Simulation summary

amorphous InGaZnO4 with 6.9 OH per nm², Sn atom (in C4H13N2OSn; bonded to O and 2 N, and to 3 O of the surface) of the adsorbed product of the step O-Sn(NMe2)3* + H2O → O-Sn(NMe2)2(OH)* + HNMe2 (earlier: Sn(NMe2)4 binds at O-H and loses NMe2 as HNMe2), coverage 0.86 per nm²; r2SCAN+rVV10 (remark: one small patch, and a learned potential made the glass; the surface is metastable, as it has a lower form; the product may have lower forms); internuclear distance of the tin-oxygen bond 2.01 Å; shortest Sn–N bond length 2.05 Å; longest Sn-N bond distance 2.23 Å; d_min(Sn_ads–O_surf) 2.15 Å; largest Sn(adsorbate)–O(surface) bond distance 2.22 Å; z − z(top heavy atom of the adsorbate-free surface) 0.4 Å